Computed values

| compound | space group | system | functional | remark | result |
|---|---|---|---|---|---|
| amorphous In-Ga-Zn-O (In:Ga:Zn = 10:1:1) | - | O atom (neighbours In at 2.07 Å (which has 5 O), In at 2.12 Å (6 O), In at 2.13 Å (6 O); 2.69 Å from the defect) at interstitial H (charge -1; as H on metal; nearest metals In at 1.8 Å, Ga at 2.3 Å, In at 2.9 Å, In at 2.9 Å and In at 3.7 Å) | LAK ΔSCF on r2SCAN geometries | not checked against measurements; a learned potential made the glass; usually not the lowest form at this charge; without the cell's charged background, about 0.2 eV higher per unit of positive charge | O 1s core-level binding energy shift relative to the O average in the defect-free film -0.41 eV |
| amorphous InGaZnO4 with 6.9 OH per nm² | - | band of the twist of SiH2 bonded to two O (one mode per cell) at the reacting site after the step O-SiH2(NHtBu)* + H2O → O-SiH2(OH)* + tBuNH2 (earlier: SiH2(NHtBu)2 binds at O-H and loses NHtBu as tBuNH2), 1.2 nm² cell | PBEsol | not checked against measurements; one small patch, and a learned potential made the glass; the product may have lower forms; rough, from few k-points | in-plane IR intensity per cell (x + y) 34 km/mol |
| [Hg(C2O4)(OH)(H2O)]⁻ anion in water | - | distorted seesaw, singlet, ligand bound by 2 carboxyl O; ligand, in any protonation state: oxalate | B3LYP-D4/C-PCM with no outer waters | - | highest harmonic frequency 3843 cm^-1 |
| the gas-phase dissociative ionization e⁻ + P(NMe2)3 → P(NMe2)2 + NMe2⁺ (rearranged) + 2 e⁻ | - | - | ωB97M-V//ωB97X-D3(BJ) | not checked against measurements | 0 K thermochemical limit for the reaction 8.73 eV |
| fluorinated monoclinic HfO2(001), with 7.6 bridging F per nm² | - | intact adsorbed N2H4, coverage 0.95 per nm² | r2SCAN on r2SCAN+rVV10 geometries | one of several forms of this termination; the surface is metastable, as it has a lower form | adsorbate-induced VL shift vs. the surface before adsorption -1.22 eV |
| gaseous SF5Cl | - | name: chloropentafluorosulfur | G0W0@ωB97X-D3(BJ)//ωB97X-D3(BJ) | not checked against measurements | binding energy of the occupied level numbered 10 from the HOMO, degenerate sets counted once 21.3 eV; binding energy of the occupied level numbered 11 from the HOMO, degenerate sets counted once 22.0 eV; binding energy of the occupied level numbered 12 from the HOMO, degenerate sets counted once 25.5 eV; binding energy of the occupied level numbered 13 from the HOMO, degenerate sets counted once 28.1 eV; binding energy of the occupied level numbered 14 from the HOMO, degenerate sets counted once 38.7 eV; binding energy of the occupied level numbered 15 from the HOMO, degenerate sets counted once 39.7 eV |
| β-silicon nitride | - | vanadium-on-Si substitution, charge +1 | r2SCAN | - | smallest eigenvalue of the on-site force-constant matrix of V 33.9 eV/Å²; intermediate principal on-site spring constant k_mid of vanadium 39.7 eV/Å²; on-site force constant of V along the stiffest direction 46.5 eV/Å² |
| cubic lanthanum oxide | - | S-on-O substitution | G₀W₀@r2SCAN + r2SCAN relaxation energies | r2SCAN misplaces the host's 4f levels; the host's gap may be too narrow; not converged with the cell's size; not checked against measurements | charge-state transition level (2+/0) referenced to the VBM 1.83 eV |
| P-4m2 Si3Ge with 3.8×10²⁰ Te atoms/cm³ occupying 3.12% of the Ge positions | - | ordered alloy, periodic array of neutral dopants, at the undoped r2SCAN lattice, no spin-orbit coupling | LAK on r2SCAN geometries | not checked against measurements | energy shift of the top of the valence band on doping, with the cores of the host atoms lined up -0.039 eV; retained spectral weight at the valence band maximum (VBM) 99 %; Te character of the VBM 1.0 %; conduction-band shift ΔE_c relative to the undoped crystal, aligned at the host cores -0.283 eV; CBM spectral weight 64 %; Te share of the CB edge 12 % |
| amorphous Ga-Zn-O with Ga:Zn = 5:1 | - | O atom (neighbours Ga at 1.85 Å (which has 4 O), Ga at 1.86 Å (5 O), Ga at 1.92 Å (5 O)), defect-free, quenched sample 5, 1 eV broadening, energy scale calibrated to ZnO's measured peak | r2SCAN with half a core hole | such values missed their lab check; a learned potential made the glass | O K-edge onset energy (σ = 0.25 Mb) 532.81 eV; absorption-weighted mean photon energy ⟨E⟩ at the O K edge from 528 to 548 eV 539.87 eV; 1st peak energy in O K-XANES (of 3 peaks) 535.4 eV; hν at the 2nd of 3 O K-edge absorption maxima 539.0 eV; O K-edge absorption peak energy (3rd of 3 peaks) 542.4 eV |
| Ca-Sn co-doped h-BN-like GaN (12.5% Ca, 12.5% Sn of cation sites), constrained to be planar | - | stress-free, one quasi-random Ga36Ca6Sn6N48 cell | r2SCAN+rVV10 | - | CN_eff(Ga) 3.6; mean interatomic distance from Ga to its bonded neighbors 1.969 angstrom; CN_eff(Sn) 4.6; mean interatomic distance from Sn to its bonded neighbors 2.109 angstrom; CN_eff(Ca) 4.7; mean interatomic distance from Ca to its bonded neighbors 2.282 angstrom |
| RuCl2(CO)3 on Al-terminated RuAl(100) with 3.7 preadsorbed C2H5 per nm² | - | 1.07 nm² cell | RPBE//rev-vdW-DF2 | the same calculation in rev-vdW-DF2 missed its lab check on clean surfaces; the layer rearranges into a higher form than its reference, and a lower one may exist; an adsorbed state may be short-lived; it may split as it lands; it binds differently on the clean surface | adsorption energy penalty vs. the clean surface (positive = weaker binding) 1.97 eV |
| Si diffusion along the symmetric tilt grain boundary of hcp Ru with boundary plane (10-13) and tilt axis [1-210] | - | - | r2SCAN | this method missed its lab check | E_seg relative to the most stable bulk Ru site (negative = bound) -0.70 eV |
| 4-atom antimony nucleus on the clean InP(110) surface | - | unreacted with the surface | r2SCAN+rVV10 | this method missed its lab check | energy difference between heaped or upright and flat-lying structures (former minus latter) 0.43 eV |
| amorphous In-Ga-Zn-O (In:Ga:Zn = 1:4:1) | - | O atom (neighbours Ga at 1.91 Å (which has 5 O), Ga at 1.97 Å (6 O), Ga at 2.02 Å (5 O), Zn at 2.17 Å (5 O)), defect-free, quenched sample 7, 1 eV broadening, energy scale calibrated to ZnO's measured peak | LAK with a full core hole on r2SCAN geometries | such values missed their lab check; a learned potential made the glass | O K-edge onset energy (σ = 0.25 Mb) 532.48 eV; absorption-weighted mean photon energy ⟨E⟩ at the O K edge from 528 to 548 eV 539.02 eV; 1st peak energy in O K-XANES (of 2 peaks) 535.3 eV; hν at the 2nd of 2 O K-edge absorption maxima 540.4 eV |
| F⁻ attack on a SiF3-OSi(OH)3 cluster representing SiO2 with Si–O bond rupture in aqueous medium | - | no further explicit waters, etchant at 1 mol/L, associative path | r2SCAN-D4/SMD//B3LYP-D4 | this method missed its lab check; the change with temperature is unreliable; rough, as its top isn't a saddle; with so few waters the barrier may be far off | base-10 logarithm of the per-bond Eyring rate in s⁻¹ at 80 °C and an etchant concentration of 1 mol L⁻¹ -7.8 |
| F-covered monoclinic HfO2(-111), 18.3 F atoms/nm² | - | reaction HfBr* + F* + HBr(g) → HfBr2* + HF(g) at a top Hf atom (originally bonded to 6 F; already out on the surface, 6.3 Å from its lattice site), in a rebuilt form of the surface, 1.31 nm² cell | RPBE//r2SCAN+rVV10 | not checked against measurements; the surface has many rebuilt forms, and lower ones may exist; the surface is metastable, as it has a lower form | reaction energy of the ligand's uptake 0.40 eV |
| hydroxylated MgO(111), with 13.1 bridging OH per nm² | - | O atom (in C5H5MgO3; bonded to 2 O) of the adsorbed product of the step O-Mg(C5H5)* + O3 → O-Mg(C5H5O3)* (earlier: MgCp2 binds at O-H and loses Cp as CpH), coverage 1.09 per nm² | r2SCAN on r2SCAN+rVV10 geometries | the product may have lower forms | ground-state QTAIM charge of O -0.07 e |
| 180° domain wall on (010) in ferroelectric orthorhombic Pca2_1 HfO2 with Y substituted for Hf at the wall | - | with the tetragonal pattern kept and the polar layers in register, at -2% biaxial strain across the polar axis, charge -1, defect at (0, 0, 0) of the non-polar parent's cell, one defect per 52 Å² of wall, wall moving with oxygen staying in its cation tetrahedron | HSE06 on r2SCAN+rVV10 geometries | not checked against measurements | intrinsic domain-wall motion barrier (no defect) for the same wall area 0.136 eV |
| 4H-silicon carbide | P6_3mc | vanadium-on-Si substitution next to antisite Si on the C sublattice, 4H polytype, charge +2, spin 1/2, on the hexagonal site of C and the hexagonal site of Si, about Cs symmetry, nucleus: Si with 4 C at 1.82 to 1.95 Å and 1 V at 2.42 Å, 2.42 Å from the atom with the most spin, mean of 2 alike | PBEsol on HSE06 geometries | - | site spin magnetisation (Voronoi-cell integration) 0.012 electrons |
| SiH2I2 adsorbate on RhSi(011) in the MnP structure type (axis setting b < a < c), Si-terminated and precovered with 10.1 F atoms per nm² | - | 1.58 nm² cell | optB88-vdW//rev-vdW-DF2 | the same calculation in rev-vdW-DF2 missed its lab check on clean surfaces; the surface itself rearranges; the layer rearranges into a lower form than its reference; the layer has a lower arrangement that the search missed; may include a further rebuilding of the surface | ΔE_ads (negative for stable adsorption) -1.45 eV |
| Ir(111) with no preadsorbed species | - | band of the skeletal bend at CH bonded to two C and Ir (mixed with the Ir-C stretch of CH bonded to two C and Ir; the 2nd highest in wavenumber of 4 such; one mode per cell) at the reacting site after the step RuCp2 → Ru(C5H5)* + C5H5*, 1.0 nm² cell | r2SCAN+rVV10 | the product may have lower forms | portion of the band attributable to the stated motion 69 % |
| ordered Mg0.125Zn0.875Se | F-43m | Au-on-Zn substitution, an ordered alloy, on the 4b site with 4 Se neighbours at a mean 2.47 Å | DD-RSH-CAM | a charge may not be stable; this method missed its lab check | most positive thermodynamically stable charge state 1 e; lowest stable defect charge state -1 e |
| Ta substituting for Al at the Σ5 (310)[001] symmetric tilt grain boundary in CsCl-type RhAl | - | one solute atom per 0.84 nm² | RPBE | not checked against measurements | Rice-Wang change in work of separation per solute atom, solute left in its as-cleaved position (negative if embrittling) 0.50 eV |
| the aqueous half-reaction [WOF3(OH)(H2O)]⁻ + e⁻ ⇌ [WF3(OH)3]²⁻ | - | - | ωB97M-V/SMD//B3LYP-D4 with no outer waters and a literature proton hydration energy | this method missed its lab check; the method's mean absolute error on like measurements is 0.49 V | E° vs SHE -1.40 V |
| amorphous Ga-Zn-O with Ga:Zn = 1:2 | - | O atom (bonded to 4 Zn; 3.67 Å from the defect) at an O vacancy holding one H (charge -1; as H on metal; the missing O was bonded to 1 Ga and 2 Zn; nearest metals Zn at 1.4 Å, Ga at 1.6 Å, Zn at 2.3 Å, Zn at 3.2 Å and Zn at 3.3 Å) | LAK on r2SCAN geometries | such values missed their lab check; a learned potential made the glass; metals trap two of the electrons, and in HSE06 such forms are almost never as stable as charge +1 | ¹⁷O quadrupolar coupling constant C_Q 3.85 MHz |
| Ga vacancy near the GaN(0001)/Al2SiO5 interface | - | 1.5 Å into the GaN from interface 2, the N face, (000-1), of GaN against Al2SiO5, at a site bonded to 4 N, Fermi level at the VBM of GaN, against α-Ga | r2SCAN | one site in one model; the defect moves or rebonds away from this site; includes a wider rearrangement of the stack; not converged with the cell's size; not checked against measurements | ΔH_f (q = +4) 3.54 eV; ΔH_f (q = +3) 3.51 eV |
| the reaction TaCl5* → TaCl4* + Cl* on Si-terminated TaSi2(10-12) precovered with 17.7 Ta per nm² | - | 1.53 nm² cell | harmonic transition-state theory on r2SCAN+rVV10//rev-vdW-DF2 | the same calculation in rev-vdW-DF2 missed its lab check on clean surfaces' barriers; the surface itself rearranges; an adsorbed state may be short-lived; it may split as it lands; the layer has a lower arrangement that the search missed; may be too fast, as any rise to the separated fragments isn't counted | log10 of the forward rate coefficient in s⁻¹ at 200 °C 11.1; log10 of the forward rate coefficient in s⁻¹ at 300 °C 11.3; log10 of the forward rate coefficient in s⁻¹ at 400 °C 11.5 |
| amorphous Ga-Zn oxide (Ga:Zn = 2:1) | - | O atom (neighbours Ga at 1.83 Å (which has 4 O), Zn at 1.96 Å (4 O), Zn at 2.00 Å (4 O)), defect-free, quenched sample 4, 1 eV broadening, energy scale calibrated to ZnO's measured peak | r2SCAN with half a core hole | not checked against measurements; a learned potential made the glass | O K-edge absorption intensity at the top of peak 1 of 2 (as a cross section) 1.28 Mb; O K-edge XAS peak cross-section (peak 2 of 2) 1.11 Mb |
| RuCp2 adsorbed on bare IrO2(110) | - | coverage 0.83 per nm², intact | r2SCAN+rVV10 | partly dissociated, with a bond stretched by over 18%; distant slab atoms move, so it may depend on the cell's size; the thin slab distorts | slab deformation energy 1.46 eV; E(adsorbate in adsorbed geometry) − E(relaxed free adsorbate) 8.46 eV; interaction energy of the deformed adsorbate and surface -13.22 eV; E_ads,nl (nonlocal dispersion part of the adsorption energy) -1.13 eV |
| amorphous SiO2 with 4.1 × 10¹⁴ OH groups/cm² | - | reaction (O)2Ta(NMe2)3* + H2O → (O)2Ta(NMe2)2(OH)* + HNMe2 (co-reactant's ligand exchange; following O-H* + Ta(NMe2)5 → O-Ta(NMe2)4* + HNMe2 and then O-H* + O-Ta(NMe2)4* → (O)2Ta(NMe2)3* + HNMe2; the grafted Ta is bonded to two O of the surface), 1.45 nm² cell | r2SCAN+rVV10 | one patch of a glass that a learned potential made | post-reaction bond distance R(Ta-O) of the newly formed bond 1.92 angstrom |
| gaseous Cr(CO)4(CNMe) | - | name: tetracarbonyl(methyl isocyanide)chromium | ωB97M-V without VV10//ωB97X-D3(BJ) | not checked against measurements | mean static electronic polarizability ⟨α⟩ 20.4 Å^3 |